{"formula": "A-La2O3", "case": "O-site N next to O-site N (N_O–N_O), charge +3, spin 1/2, on the O site with 4 La at a mean 2.39 Å and the O site with 4 La at a mean 2.39 Å, about Ci symmetry, nucleus: La with 6 O at 2.35 to 3.04 Å and 2 N at 2.58 to 2.61 Å, 2.58 Å from the atom with the most spin, mean of 2 alike", "xc": "PBEsol on HSE06 geometries", "Voronoi spin population of the atom [electrons]": 0.050}
{"formula": "α-Al2O3", "sg": "R-3c", "case": "Mg on Al's site next to Zr on Al's site, charge +1, spin 1/2, about C1 symmetry, nucleus: Al with 6 O at 1.85 to 1.95 Å, 3.28 Å from the atom with the most spin", "xc": "PBEsol on HSE06 geometries", "Voronoi spin population of the atom [electrons]": 0.000}